{"compound": "Al₄CuNi₃", "space_group": "Im3̄m", "method": "DFT (r2SCAN)", "volume [Å³ per atom]": 12.0}